Al6TaTi (#65), neutral vacant tantalum site, 32 atoms per supercell by r2SCAN → mean outward shift of the defect site's first shell of neighbours -0.014 Å, largest shift of a host atom 0.124 Å
GeN4Si2 (#160), neutral vacant nitrogen site (site 1 of 4), 28 atoms per supercell by LDA → mean outward shift of the defect site's first shell of neighbours -0.025 Å, largest shift of a host atom 0.189 Å
IrSb3 (Im-3), neutral Ir vacancy, 32-atom cell by r2SCAN → mean outward shift of the defect site's first shell of neighbours -0.063 Å, largest shift of a host atom 0.085 Å
IrCo (R-3m), neutral Ir vacancy, under -1.5% of biaxial strain in the (0001) plane ({111} on the underlying cubic axes), 32-atom cell by PBE (remark: not the ground state) → mean outward shift of the defect site's first shell of neighbours -0.047 Å, largest shift of a host atom 0.059 Å
N3TaW2 (#187), neutral vacant nitrogen site (next to 3 Ta and 3 W), 24 atoms per supercell by PBE → mean outward shift of the defect site's first shell of neighbours -0.018 Å, largest shift of a host atom 0.071 Å
MoN (#194), neutral vacant nitrogen site, 32 atoms per supercell by PBE → mean outward shift of the defect site's first shell of neighbours -0.004 Å, largest shift of a host atom 0.061 Å
CdZnTe2 (P3m1), neutral Te vacancy (site 2 of 6), 36-atom cell by PBEsol → mean outward shift of the defect site's first shell of neighbours -0.004 Å, largest shift of a host atom 1.157 Å
CdZn5 (#187), neutral vacant cadmium site, 24 atoms per supercell by r2SCAN → mean outward shift of the defect site's first shell of neighbours -0.069 Å, largest shift of a host atom 0.138 Å